First-principles data

When 2H-MoS2 (space group P63/mmc) with Nb replacing 4.17% of the Mo atoms (7.7×10²⁰ cm⁻³) (layered bulk, neutral dopants in a periodic supercell, undoped r2SCAN+rVV10 lattice parameters, without SOC) is calculated with TASK on r2SCAN+rVV10 geometries (remark: the same calculation in HSE06 missed its lab check), the c-axis optical mass m*_opt (undoped host, rigid bands, same hole concentration) is 1.02 m₀ and the optical effective mass in the plane normal to c of the pure host with the Fermi level rigidly shifted to give the same hole density is 0.748 m₀.
We ran r2SCAN on SnO2:Ta (P42/mnm, 6.25% of the Sn sublattice, [Ta] = 1.7×10²¹ cm⁻³) (neutral dopants in a periodic supercell, undoped r2SCAN lattice parameters, without SOC) (remark: the same calculation in HSE06 missed its lab check) and found that its cc component of the optical mass tensor for undoped host bands rigidly filled to the same electron density is 0.399 m₀ and its basal-plane (⊥ c) electron conductivity mass of the pristine host under equivalent rigid-band n-type doping is 0.489 m₀.
When SnO2 (P42/mnm) with Cl on 2.08% of the O sites (1.1×10²¹ cm⁻³) (periodic array of neutral dopants, at the undoped r2SCAN lattice, site symmetry mm2, no spin-orbit coupling) is calculated with r2SCAN (remark: the same calculation in HSE06 missed its lab check; another form is close in energy, and other methods may prefer it), the cc component of the optical mass tensor for undoped host bands rigidly filled to the same electron density is 0.356 m₀ and the basal-plane (⊥ c) electron conductivity mass of the pristine host under equivalent rigid-band n-type doping is 0.435 m₀.
We ran LAK on r2SCAN geometries on Al-substituted InGaZnO4 (R3m, 11.1% of the Zn sublattice, 1.4×10²¹ cm⁻³) (crystal with separate Ga and Zn layers, neutral dopants in a periodic supercell, undoped r2SCAN lattice parameters, without SOC) (remark: the same calculation in HSE06 missed its lab check) and found that its cc component of the optical mass tensor for undoped host bands rigidly filled to the same electron density is 0.518 m₀ and its basal-plane (⊥ c) electron conductivity mass of the pristine host under equivalent rigid-band n-type doping is 0.444 m₀.